Computed values

Q: What does vdW-DF3-opt1 give for the (1 0 0) surface of HfPd2Si2 (space group I4/mmm, no. 139) (5.8 Å film)?
A: The work function is 4.76 eV.

Q: What does DFT-r2SCAN give for the (1 0 0) surface of Rb2PtAs2 (space group Cmcm, no. 63) (9.9 Å film) (remark: doubtful)?
A: The work function is 2.50 eV.

Q: What does DFT-PBEsol give for the (0 0 1) surface of RbIF (space group I4/mmm, no. 139) (10.3 Å film)?
A: The work function is 6.63 eV.

Task: estimate the DFT-HSE06 result for the (0 0 1) surface of CaNiGa2 (space group Cmcm, no. 63) (13.8 Å film).
Answer: work function 4.05 eV

Task: estimate the HSE12s result for the (1 1 0) surface of MoNiCu2 (space group P4mm, no. 99) (9.1 Å film).
Answer: work function 4.18 eV

Q: What does DFT-HSE06 give for the (1 1 0) surface of Mg2Sc2Cu (space group I4/mmm, no. 139) (9.2 Å film)?
A: The work function is 3.52 eV.

Task: estimate the r2SCAN+SOC result for the (1 0 0) surface of TaZn8 (space group I4/mmm, no. 139) (12.3 Å film).
Answer: work function 4.27 eV

Q: What does DFT-r2SCAN give for the (11-20) surface of Pd3Au2In2Sn (space group R3m, no. 160) (6.6 Å film)?
A: The work function is 4.59 eV.

Task: estimate the DFT-HSE06 result for the (100) surface of Mg2ScSn3 (space group Cmmm) (9.0 Å film).
Answer: work function 3.89 eV

Q: What does DFT-PBEsol give for the (100) surface of NpCuPO (space group P4/nmm) (3.7 Å film)?
A: The work function is 4.15 eV.

Task: estimate the DFT-r2SCAN result for the (100) surface of Ti2TaW2Mo4 (space group C2/m) (19.1 Å film).
Answer: work function 4.20 eV

Task: estimate the DFT-HSE06 result for the (100) surface of SrScHfPt2 (space group I-4m2) (9.1 Å film).
Answer: work function 3.40 eV

Q: What does vdW-DF-C09 give for the (110) surface of Nb2MoNi (space group P4/mmm) (4.5 Å film)?
A: The work function is 4.05 eV.

Task: estimate the DFT-PBEsol result for the (1 1 0) surface of Au8Ge (space group I4/mmm, no. 139) (18.5 Å film).
Answer: work function 5.06 eV

Q: What does DFT-r2SCAN give for a thin film exposing the (110) face of La5ScZn4 (about 8 Å thick)?
A: The work function is 3.08 eV.

Task: estimate the r2SCAN+D3(BJ) result for a sheet of SnTaVS6 (space group Cm) (1 layer) (remark: doubtful).
Answer: work function 6.03 eV